BiSb₂Te₃ [P3̄m1], neutral Te vacancy (next to 3 Sb), 48-atom supercell, referenced to the pure elements; rVV10; E_form 1.75 eV
Y₃Cu₄Zn₂ (110) surface [C2/m], 11.6 Å slab; BEEF-vdW; average DOS within approximately ±0.2 eV of the Fermi level 0.778 states/eV per atom
As2Se3 [C2/m], sheet, 2 layers; HSE06@PBE; computed band-gap energy 1.16 eV; vs measured: bulk As2Se3 (amorphous): optical gap 1.75 eV (approximate)
ordered Mg₀.₂Cd₀.₈O, (001)-oriented film, thickness ≈ 9 Å, Ca substituted for the outermost Cd; HSE12s; computed band-gap energy 3.22 eV
Nb₂Tl₅S₄Cl₉ [Immm], Cd on the Tl site (6-fold site), 1 of 10 replaced; LDA (remark: doubtful); cell spin magnetic moment 0.307 μ_B; largest single-site spin moment (m_max) 0.062 μ_B
Co4PtNi8 [C2/m], (100) surface, 3.9 Å film; PBEsol; computed band-gap energy 0.00 eV
Ti₄IrCo (110) surface [P4/mmm], 8.5 Å slab; PBEsol+DMFT; maximum PM-phase persistent d-shell moment 0.323 μ_B; largest instantaneous d-electron local moment 1.680 μ_B; quasiparticle mass enhancement 1.268
SmNi₂B₂C [I4/mmm]; SevenNet-0 (machine-learned potential); volume 11.2 Å³/atom
Ca2O2Cl3 [C2/m]; r2SCAN; average DOS within approximately ±0.2 eV of the Fermi level 0.632 states/eV per atom
CaSn₂Bi₂ [Cmcm]; r2SCAN (remark: doubtful); average DOS within approximately ±0.2 eV of the Fermi level 0.335 states/eV per atom
GaAlGe (110) surface [F4̄3m], 11.0 Å slab; MACE-MPA-0 (machine-learned potential); surface energy per unit area 0.50 J m⁻²
Zr₂TiN₂ (010) surface [C2/m], 4.6 Å slab; PET-OMAD-S (machine-learned potential); surface energy per unit area 1.61 J m⁻²
double perovskite Ca₂CoWO₆, neutral W vacancy, supercell of 40 atoms; BEEF-vdW; cell spin magnetic moment 13.94 μ_B; largest single-site spin moment (m_max) 2.838 μ_B
MoWVSe₆ [Cm]; r²SCAN+D3(BJ); net magnetization 0.11 μB/atom
Au₂CuSn₃ [Cmcm], Pt on the Au site, 25% Pt doping; LDA; average DOS within approximately ±0.4 eV of the Fermi level 0.382 states/eV per atom
Sr₂AlBiO₆ [I4/m]; LDA (remark: doubtful: it includes the strain energy of another functional's geometry); formation enthalpy -2.67 eV per atom
ordered Sr₀.₈Ca₀.₂O [I4/m]; vdW-DF; harmonic mean of the directional hole effective masses 0.877 m₀
Ti₂RuB₂ (100) surface [P4/mbm], 8.7 Å slab; HISS; average DOS within approximately ±0.2 eV of the Fermi level 0.419 states/eV per atom
WIr₂Ga (110) surface [P4/mmm], 4.0 Å slab; HSEsol+SOC; average DOS within approximately ±0.2 eV of the Fermi level 0.684 states/eV per atom
MnRh₂Sb (100) surface [I4/mmm], 6.1 Å slab; r²SCAN+rVV10; E_vac − EF 4.50 eV
V₄MoPt₅ [P4/mmm], Au on the Pt site (site 2 of 3), 20% Au doping; M06-SX; average DOS within approximately ±0.4 eV of the Fermi level 0.380 states/eV per atom
Y₃ScAl₄ [P4/mmm]; PBEsol; wavenumber of the lowest-lying optical phonon at the Brillouin zone centre (negative if imaginary) 90.02 cm-1
Zr₃Rh₂AuAl₃ [P6̄2m]; r²SCAN+SOC; average DOS within approximately ±0.2 eV of the Fermi level 0.322 states/eV per atom
Hf4TiCN4 [I4/m]; r2SCAN; lattice constant a 7.143 Å; lattice constant c 4.473 Å
Ni₆InSb [P6̄m2], neutral Ni vacancy (site 1 of 2), supercell of 24 atoms; r2SCAN; average DOS within approximately ±0.4 eV of the Fermi level 0.881 states/eV per atom
Ru₅Ni₃ (112̄0) surface [P6̄m2], 4.0 Å slab; r2SCAN; computed band-gap energy 0.00 eV
Al₂B₂P₃As (112̄0) surface [P3m1], 5.3 Å slab; PBEsol; electron affinity (EA) 4.92 eV
ScTa2Ga4 [I4/mmm], (101) surface, 8.4 Å film; MACE-MPA-0 (machine-learned potential); surface energy per unit area 1.41 J m⁻²
MnPt₆Zn₅ (010) surface [Cmmm], 6.0 Å slab; HSE06 (remark: not the ground state; doubtful: it includes the strain energy of another functional's geometry); surface energy per unit area 1.63 J m⁻²
SrFe₂P₄ [I4/mmm], neutral Sr vacancy, 28-atom supercell, referenced to the pure elements; HSE06 (remark: doubtful: it includes the strain energy of another functional's geometry); E_form 3.62 eV
Sc2Zr3Zn2 [R3m], (11-20) surface, 4.8 Å film; HSE03 (remark: doubtful: the average over energy may be far from the value at the Fermi level itself, and can even change the other way); average DOS within approximately ±0.2 eV of the Fermi level 1.058 states/eV per atom
Ag₈In (100) surface [I4/mmm], 17.3 Å slab; HSE06 (remark: doubtful: it includes the strain energy of another functional's geometry); surface energy per unit area 0.88 J m⁻²